First-principles data

Compound & System & Theory & Remark & Reaction energy at infinite separation of the adsorbed species [eV] \\
\hline
Ru(PF$_3$)$_3$* dissociation into Ru(PF$_3$)$_2$* and PF$_3$* on Ru(0001) & - & rev-vdW-DF2 & this method puts whole depositions too far uphill & -0.15 \\
the reaction MoOI3* → MoOI2* + I* on Mo(110) precovered with 8.0 O per nm² & 1.12 nm² cell & optB88-vdW//rev-vdW-DF2 & this method puts whole depositions too far uphill; the layer rearranges into a higher form than its reference, and a lower one may exist & -0.13 \\